Calculated properties

HBr/m-WO3(001) at a coverage of 5.5 HBr per nm², starting from the clean surface (simulation cell with a 1.08 nm² cross-section parallel to the surface) was studied in r2SCAN+rVV10 (remark: from a provisional projection), where its mean ICOHP per Br–W bond, added Br with 1 W neighbours equals -3.49 eV and its average Br–W ICOBI of added Br atoms coordinated to 1 W equals 0.66.